Computed values

wurtzite gallium nitride, Ca-In pair (Ca<sub>Ga</sub>–In<sub>Ga</sub>), charge +1, spin 1, about Cs symmetry, nucleus: Ga with 4 N at 1.93 to 1.95 Å, 4.67 Å from the atom with the most spin, mean of 2 alike | PBEsol on HSE06 geometries (remark: the isotropic part lacks core polarization) | A<sub>iso</sub>(⁶⁹Ga) -6.80 MHz | axial hyperfine coupling constant b of ⁶⁹Ga (with A∥ = a + 2b) 1.08 MHz